Computed values

| Formula | Case | Functional | Remark | Result |
|---|---|---|---|---|
| amorphous SiO2 of ordinary density, built by bond switching | reaction Si-O + H2O → Si-OH + H-O of one molecule with one Si-O bond, at one 1.62 Å bond picked for a low transition state, with the attacked Si bonded to 4 O, and the leaving O to 2 Si at an angle of 122° to the bond | PBE0-D3(BJ) on r2SCAN+rVV10 geometries | the glass is a bond-switching model; the attacked bond doesn't fully break | calculated E_g(Γ) at the transition state 8.06 eV; calculated Γ-point band gap of the product supercell 7.68 eV |
| amorphous InGaZnO4 of low density (5.24 g/cm³) | Ga atom (bonded to 4 O; 3.25 Å from the defect) at an O vacancy (charge 0; the missing O was bonded to 2 Ga and 1 Zn; nearest metals Ga at 1.6 Å, Ga at 1.7 Å, Zn at 2.6 Å, Ga at 3.3 Å and Zn at 3.5 Å) | DFT (r2SCAN) | such values missed their lab check; a learned potential made the glass | ⁷¹Ga NMR quadrupolar coupling parameter C_Q 12.5 MHz; asymmetry η_Q of the quadrupole coupling tensor 0.16 |
| dissociative electron capture by ZrCl(NH2)2 in the gas phase giving ZrCl(NH2) + NH2⁻ | - | B2GP-PLYP-D3(BJ)//ωB97X-D3(BJ) | not checked against measurements; a ground state's spin is unsure | thermochemical onset at 0 K 3.94 eV |
| two-atom system of uncharged Rb and W in free space | lowest electronic state found, head-on collision, by centre-of-mass energy | scalar-relativistic MP2 | not checked against measurements | r_min at 300 eV 0.937 Å; r_min at 1000 eV 0.691 Å |